First-principles data

crystal & case & method & remark & result \\
\hline
amorphous SiO$_{2}$ with a surface OH density of 4.1 nm⁻² & band of the Si-O stretch of OH bonded to Hf and Si (mixed with the bend of OH bonded to Si; one mode per cell) at the reacting site after the step O-H* + HfCl4 → O-HfCl3* + HCl, computational cell 1.5 nm² in area & rev-vdW-DF2 & one small patch, and a learned potential made the glass; the product may have lower forms & mean bond length ⟨r⟩ of the stretching bonds 1.687 Å \\
otherwise hydrogen-terminated Si(111) surface & band of the antisymmetric Si-H stretch of SiH3 bonded to Si (2 modes per cell) at the reacting site after the step SiH4(g) → SiH3* + H* (at two neighbouring top atoms (bare Si and bare Si)), computational cell 1.2 nm² in area & r2SCAN+rVV10 & the product may have lower forms & mean bond length ⟨r⟩ of the stretching bonds 1.485 Å; Cartesian interatomic force constant along the bond 16.6 eV/Å² \\
a-Si$_{3}$N$_{4}$ with NH$_{2}$ and NH surface densities of 4.3 and 4.3 nm⁻² & band of the symmetric N-H stretch of weakly hydrogen-bonded NH2 bonded to Si (one mode per cell), computational cell 1.2 nm² in area & PBEsol & one small patch, and a learned potential made the glass & mean bond length ⟨r⟩ of the stretching bonds 1.030 Å \\